ωB97M-V/SMD//B3LYP-D4 gives the aqueous oxidation of the Si-H bond of SiH(GeH3)2-H (a cluster model of SiGe) by ClO⁻ (3 further explicit waters, etchant at 1 mol/L, multistep oxidation) (remark: this method missed its lab check) a relative Gibbs energy of the pre-reactive complex (25 °C, separated reactants as zero) of 32.4 kJ mol⁻¹, a relative Gibbs energy of TS1 (Si-O formation, 25 °C, separated reactants taken as zero) of 47.1 kJ mol⁻¹, a Gibbs free energy change for forming the intermediate adduct from the separated reactants at 25 °C of 41.2 kJ mol⁻¹, a G(TS2) − G(separated reactants), H–O forming, Si–H breaking, O–Cl breaking, 25 °C of 100.4 kJ mol⁻¹ and a Gibbs free energy of the product complex relative to the separated reactants at 25 °C of -367.0 kJ mol⁻¹.
PBE0-D3(BJ)/SMD//B3LYP-D4 gives B-O bond breaking by aqueous HF etchant in a B(OH)2-OSi(OH)3 cluster model of BSG (borosilicate glass) (without additional explicit water molecules, etchant 1 mol L⁻¹, associative route) (remark: this method missed its lab check) a relative Gibbs energy of the pre-reactive complex (25 °C, separated reactants as zero) of 3.7 kJ mol⁻¹, a ΔG of the first intermediate (adduct) vs. separated reactants at 25 °C of 72.5 kJ mol⁻¹, a free energy of the hydrogen-transfer transition state TS2 with respect to the isolated reactants at 25 °C of 88.1 kJ mol⁻¹, a G(INT2, adduct) − G(separated reactants) at 25 °C of 6.3 kJ mol⁻¹, a Gibbs free energy change from the isolated reactants to the third transition state (coupled B-O cleavage and H transfer) at 25 °C of 97.7 kJ mol⁻¹ and a Gibbs free energy of the product complex relative to the separated reactants at 25 °C of -9.0 kJ mol⁻¹.
ωB97M-V/SMD//B3LYP-D4 predicts that cleavage of the SiHF-Si back bond (the Si-Si bond) by aqueous OH⁻ and N(CH3)4⁺ on an edge of a ten-atom Si cluster capped with H, representing a Si(100) face (3 additional explicit water molecules, 1 M preassociated etchant, associative pathway) (remark: this method missed its lab check) has a relative Gibbs energy of the pre-reactive complex (25 °C, separated reactants as zero) of 21.0 kJ mol⁻¹, a ΔG of the first intermediate (adduct) vs. separated reactants at 25 °C of -33.7 kJ mol⁻¹, a Gibbs free energy of the second intermediate (bond cleaved, new group on the central atom) relative to the separated reactants at 25 °C of -36.4 kJ mol⁻¹, a ΔG‡ for H transfer via TS3 measured from the separated reactants at 25 °C of -27.9 kJ mol⁻¹ and a Gibbs free energy of the product complex relative to the separated reactants at 25 °C of -111.3 kJ mol⁻¹.
PBE0-D3(BJ)/SMD//B3LYP-D4 gives the aqueous-phase reaction of F⁻ with Si(SiH3)(OH)2-SiH3 (Si cluster model) that breaks the Si-Si bond (1 explicit waters beyond the reactants, c(etchant) = 1 mol/L, associative) (remark: this method missed its lab check; with so few waters the separated reactants lie too high, so the etchant seems too reactive) a relative Gibbs energy of the pre-reactive complex (25 °C, separated reactants as zero) of -17.8 kJ mol⁻¹, a relative Gibbs energy of TS1 (Si-F formation, 25 °C, separated reactants taken as zero) of 10.6 kJ mol⁻¹, a ΔG of the first intermediate (adduct) vs. separated reactants at 25 °C of -5.0 kJ mol⁻¹, a free energy of the second transition state (Si–Si bond breaking) with respect to the isolated reactants at 25 °C of 0.7 kJ mol⁻¹, a Gibbs free energy of the second intermediate (bond cleaved, new group on the central atom) relative to the separated reactants at 25 °C of -11.7 kJ mol⁻¹ and a ΔG‡ for H transfer via TS3 measured from the separated reactants at 25 °C of -8.2 kJ mol⁻¹.
PBE0-D3(BJ)/SMD//B3LYP-D4 gives the aqueous cleavage of the Si-O bond of Si(CH2NH2)(OH)2-OSiH3 (a cluster model of a low-k film or a silane's monolayer) by OH⁻ (3 further explicit waters, etchant at 1 mol/L, associative path) (remark: this method missed its lab check) a relative Gibbs energy of the pre-reactive complex (25 °C, separated reactants as zero) of -21.4 kJ mol⁻¹, a ΔG_TS1 referenced to the separate reactants (Si–O bond making and H transfer, T = 25 °C) of 43.1 kJ mol⁻¹, a Gibbs free energy change for forming the intermediate adduct from the separated reactants at 25 °C of 12.5 kJ mol⁻¹, a ΔG of TS2 vs. separated reactants (Si–O cleavage, 25 °C) of 29.1 kJ mol⁻¹ and a Gibbs free energy of the product complex relative to the separated reactants at 25 °C of -16.3 kJ mol⁻¹.
ωB97M-V/C-PCM//B3LYP-D4 gives the aqueous cleavage of the Si-Si bond of SiH(SiH3)2-SiH3 (a cluster model of silicon) by HF (4 further explicit waters, etchant at 1 mol/L, associative path) (remark: this method missed its lab check) a relative Gibbs energy of the pre-reactive complex (25 °C, separated reactants as zero) of 36.7 kJ mol⁻¹, a relative Gibbs free energy of TS1 (Si-F bond forming and 2 H transfers, 25 °C, separated reactants set to zero) of 99.5 kJ mol⁻¹, a Gibbs free energy change for forming the intermediate adduct from the separated reactants at 25 °C of 98.3 kJ mol⁻¹, a TS2 free energy referenced to the infinitely separated reactants (Si–Si bond rupture and H transfer, 25 °C) of 128.5 kJ mol⁻¹ and a Gibbs free energy of the product complex relative to the separated reactants at 25 °C of -35.1 kJ mol⁻¹.
LC-ωPBE-D3(BJ)/SMD//B3LYP-D4 gives the aqueous cleavage of the Ga-O bond of Ga(OH)2(H2O)-OSi(OH)3 (a cluster model of a silicate of Ga) by HF (3 further explicit waters, etchant at 1 mol/L, a path on which the metal first binds the new group) (remark: this method missed its lab check; includes the metal's uptake of water; the metal may hold too few waters; forms with a further bridge, which can be much lower, were left out) a relative Gibbs energy of the pre-reactive complex (25 °C, separated reactants as zero) of -11.6 kJ mol⁻¹, a relative Gibbs energy of TS1 (Ga-F formation, 25 °C, separated reactants taken as zero) of 15.5 kJ mol⁻¹, a Gibbs free energy of the first intermediate (bond intact, new non-water ligand on the metal) relative to the separated reactants at 25 °C of -27.6 kJ mol⁻¹, a free energy of the hydrogen-transfer transition state TS2 with respect to the isolated reactants at 25 °C of 0.4 kJ mol⁻¹, a relative Gibbs energy ΔG of INT2 (bond uncleaved, incoming non-water group bound to the metal, 25 °C, separated reactants as zero) of -8.7 kJ mol⁻¹ and a G(TS3, Ga-O breaking) − ΣG(isolated reactants) at 25 °C of 6.2 kJ mol⁻¹.
ωB97M-V/SMD//B3LYP-D4 predicts that the aqueous oxidation of the Si-Ge bond of SiH2(GeH3)-GeH3 (a cluster model of SiGe) by Cl2 (3 further explicit waters, etchant at 1 mol/L, one-step oxidation) (remark: this method missed its lab check) has a relative Gibbs energy of the pre-reactive complex (25 °C, separated reactants as zero) of 28.9 kJ mol⁻¹, a G(TS) − G(separated reactants) at 25 °C for forming Si-Cl and Ge-Cl while breaking Si-Ge and Cl-Cl of 106.9 kJ mol⁻¹ and a Gibbs free energy of the product complex relative to the separated reactants at 25 °C of -317.7 kJ mol⁻¹.
PBE0-D3(BJ)/SMD//B3LYP-D4 predicts that the reaction in water in which HF, acting with acetic acid, cleaves the Si–O bond of a Si(OH)2F-OSiH3 cluster used to model SiO2 (3 additional explicit water molecules, 1 M preassociated etchant, associative pathway) (remark: this method missed its lab check) has a relative Gibbs energy of the pre-reactive complex (25 °C, separated reactants as zero) of 8.1 kJ mol⁻¹.
LC-ωPBE-D3(BJ)/SMD//B3LYP-D4 gives H2F3⁻-mediated Si–O bond scission in the SiO2 model cluster Si(OSiH3)(OH)F-OSiH3 in water (plus 3 explicit H2O, etchant conc. 1 M, proceeding associatively) (remark: this method missed its lab check) a relative Gibbs energy of the pre-reactive complex (25 °C, separated reactants as zero) of 21.2 kJ mol⁻¹, a relative Gibbs energy of TS1 (Si-F formation, 25 °C, separated reactants taken as zero) of 41.4 kJ mol⁻¹, a ΔG of the first intermediate (adduct) vs. separated reactants at 25 °C of 24.8 kJ mol⁻¹, a G(INT2, adduct) − G(separated reactants) at 25 °C of 39.1 kJ mol⁻¹, a G(TS3, Si-O breaking) − ΣG(isolated reactants) at 25 °C of 48.1 kJ mol⁻¹ and a Gibbs free energy of the product complex relative to the separated reactants at 25 °C of 7.0 kJ mol⁻¹.
ωB97M-V/SMD//B3LYP-D4 predicts that F⁻-induced Si–C bond scission in Si(OH)3–CH3 (low-k SiCOH cluster model) in aqueous solution (plus 4 explicit H2O, etchant conc. 1 M, proceeding associatively) (remark: this method missed its lab check) has a relative Gibbs energy of the pre-reactive complex (25 °C, separated reactants as zero) of 12.7 kJ mol⁻¹, a relative Gibbs energy of TS1 (Si-F formation, 25 °C, separated reactants taken as zero) of 51.6 kJ mol⁻¹, a Gibbs free energy change for forming the intermediate adduct from the separated reactants at 25 °C of 38.1 kJ mol⁻¹, a free energy of the second transition state (Si–C bond breaking and hydrogen transfer) relative to the isolated reactants at 25 °C of 159.3 kJ mol⁻¹ and a Gibbs free energy of the product complex relative to the separated reactants at 25 °C of -68.5 kJ mol⁻¹.
ωB97M-V/SMD//B3LYP-D4 predicts that the aqueous cleavage of the In-O bond of In(OH)F(H2O)-OIn(OH)2(H2O) (a cluster model of In2O3) by HF with H3O⁺ (3 further explicit waters, etchant at 1 mol/L, its parts already together, a path on which the metal first binds the new group) (remark: this method missed its lab check; includes the metal's uptake of water; the metal may hold too few waters; forms with a further bridge, which can be much lower, were left out) has a relative Gibbs energy of the pre-reactive complex (25 °C, separated reactants as zero) of -141.5 kJ mol⁻¹, a relative Gibbs energy of TS1 (In-F formation, 25 °C, separated reactants taken as zero) of -115.0 kJ mol⁻¹, a Gibbs energy with respect to the infinitely separated reactants of the intermediate with the bond intact and a new group other than water coordinated to the metal at 25 °C of -157.9 kJ mol⁻¹ and a Gibbs free energy of the product complex relative to the separated reactants at 25 °C of -122.6 kJ mol⁻¹.
DLPNO-CCSD(T)/CBS//B3LYP-D4 plus ωB97M-V/SMD solvation gives the aqueous cleavage of the Si-Si bond of Si(OH)3-SiH2PH2 (a cluster model of phosphorus-doped silicon) by water (3 additional explicit water molecules, pure water, associative mechanism) (remark: this method missed its lab check) a relative Gibbs energy of the pre-reactive complex (25 °C, separated reactants as zero) of 13.8 kJ mol⁻¹, a ΔG of the first intermediate (adduct) vs. separated reactants at 25 °C of 59.8 kJ mol⁻¹, a TS2 free energy referenced to the infinitely separated reactants (Si–Si bond rupture and H transfer, 25 °C) of 107.7 kJ mol⁻¹, a Gibbs free energy of the second intermediate (bond cleaved, new group on the central atom) relative to the separated reactants at 25 °C of 79.3 kJ mol⁻¹ and a Gibbs free energy of the product complex relative to the separated reactants at 25 °C of -91.7 kJ mol⁻¹.
LC-ωPBE-D3(BJ)/SMD//B3LYP-D4 gives aqueous Sn-O scission with HCl as the etching species (Sn(OH)-OSnOH cluster for SnO) (reactants plus 3 explicit H2O, preformed etchant complex conc. 1 M, incoming group attaches to the metal first) (remark: this method missed its lab check; includes the metal's uptake of water; the metal may hold too few waters; forms with a further bridge, which can be much lower, were left out) a relative Gibbs energy of the pre-reactive complex (25 °C, separated reactants as zero) of -121.8 kJ mol⁻¹, a ΔG_TS1 vs. isolated reactants (Sn-Cl forms, Sn-O breaks, H transfer, 25 °C) of -117.9 kJ mol⁻¹, a Gibbs energy with respect to the infinitely separated reactants of the intermediate with the bond intact and a new group other than water coordinated to the metal at 25 °C of -126.4 kJ mol⁻¹ and a Gibbs free energy of the product complex relative to the separated reactants at 25 °C of -112.5 kJ mol⁻¹.
ωB97M-V/C-PCM//B3LYP-D4 predicts that the aqueous Si-H bond oxidation of SiH3-H by H2O2 (with HCl) (microsolvated by 3 additional waters, 1 M etchant with its components preassociated, oxidation in a single step) (remark: this method missed its lab check) has a relative Gibbs energy of the pre-reactive complex (25 °C, separated reactants as zero) of 31.3 kJ mol⁻¹, a G_TS − G_reactants (separated reactants) for forming Si-O and H-O, breaking Si-H and O-O and transferring H, at 25 °C of 151.6 kJ mol⁻¹ and a Gibbs free energy of the product complex relative to the separated reactants at 25 °C of -411.6 kJ mol⁻¹.
PBE0-D3(BJ)/SMD//B3LYP-D4 predicts that the aqueous cleavage of the Si-O bond of Si(CH=CH2)(CH3)2-OSiH3 (a cluster model of a silylated oxide or low-k film) by HF (plus 3 explicit H2O, etchant conc. 1 M, proceeding associatively) (remark: this method missed its lab check) has a relative Gibbs energy of the pre-reactive complex (25 °C, separated reactants as zero) of 23.1 kJ mol⁻¹, a relative Gibbs free energy of TS1 (Si-F bond forming and 2 H transfers, 25 °C, separated reactants set to zero) of 103.8 kJ mol⁻¹, a Gibbs free energy change for forming the intermediate adduct from the separated reactants at 25 °C of 101.4 kJ mol⁻¹ and a Gibbs free energy of the product complex relative to the separated reactants at 25 °C of 17.0 kJ mol⁻¹.